{"formula": "Be4Zn3CdSe8", "sg": "P1", "xc": "OFR2", "remark": "doubtful: it includes the strain energy of another functional's geometry", "energy of mixing from BeZnSe2 and BeCdSe2 in the Pna21 structure [meV/atom]": 6.375}